{"compound": "monoclinic Cu2Ir3CoBa2", "space_group": "Pm, monoclinic", "method": "r2SCAN", "mean distance from Ir to its 6 nearest neighbours [Å]": 2.525, "mean distance from Co to its 6 nearest neighbours [Å]": 2.483}
{"compound": "CoIrSb2Te2", "space_group": "P21", "method": "HSE06", "mean distance from Ir to its 6 nearest neighbours [Å]": 2.648, "mean distance from Co to its 6 nearest neighbours [Å]": 2.584}